DFT results

zinc-blende BeS [F-43m]
functional: LDA
⟨ε$_{∞}$⟩: 5.413
n$_{avg}$ (long-wavelength limit, mean over directions): 2.326
extraordinary minus ordinary refractive index: 0.000

monoclinic ZnSiPSb [#9], biaxial ε$_{∥}$ = +0.75%, (001) plane
functional: PBEsol
remark: doubtful
⟨ε$_{∞}$⟩: 14.40
n$_{avg}$ (long-wavelength limit, mean over directions): 3.795

monoclinic Ag$_{2}$HSeI [#11], at the lattice parameters of K$_{2}$HSeI
functional: r2SCAN
remark: doubtful: a control may not isolate what it is meant to, or may not be quite as described
⟨ε$_{∞}$⟩: 3.793

MgCd2ZnSe4 [R3m]
functional: PBEsol
remark: doubtful
⟨ε$_{∞}$⟩: 6.886
n$_{avg}$ (long-wavelength limit, mean over directions): 2.624

orthorhombic Na$_{2}$InGaH$_{4}$ [#38], +1.6% uniaxial strain parallel to [001]
functional: r2SCAN
remark: doubtful
⟨ε$_{∞}$⟩: 6.232
n$_{avg}$ (long-wavelength limit, mean over directions): 2.497

orthorhombic Mg$_{2}$Cd$_{2}$SeS$_{3}$ [#25]
functional: r2SCAN
⟨ε$_{∞}$⟩: 6.453
n$_{avg}$ (long-wavelength limit, mean over directions): 2.540

tetragonal Cs$_{2}$CdZrO$_{4}$ [#82]
functional: r2SCAN
⟨ε$_{∞}$⟩: 3.281
n$_{avg}$ (long-wavelength limit, mean over directions): 1.811
extraordinary minus ordinary refractive index: -0.044

CaMgAsBr [P4/nmm]
functional: r2SCAN
⟨ε$_{∞}$⟩: 6.837
n$_{avg}$ (long-wavelength limit, mean over directions): 2.615
extraordinary minus ordinary refractive index: -0.299

monoclinic CaZn$_{2}$Ga$_{2}$N$_{4}$ [#8]
functional: PBEsol
remark: doubtful
⟨ε$_{∞}$⟩: 6.982
n$_{avg}$ (long-wavelength limit, mean over directions): 2.642

tetragonal Ba$_{2}$Sr$_{2}$As$_{2}$O [#139]
functional: AK13
⟨ε$_{∞}$⟩: 6.338
n$_{avg}$ (long-wavelength limit, mean over directions): 2.518

monoclinic CsK$_{2}$Au$_{3}$Br$_{6}$ [#12]
functional: PBEsol
⟨ε$_{∞}$⟩: 2.522
n$_{avg}$ (long-wavelength limit, mean over directions): 1.588

trigonal KLaGeF$_{6}$ [#143]
functional: EV93
⟨ε$_{∞}$⟩: 2.587
n$_{avg}$ (long-wavelength limit, mean over directions): 1.609
extraordinary minus ordinary refractive index: 0.031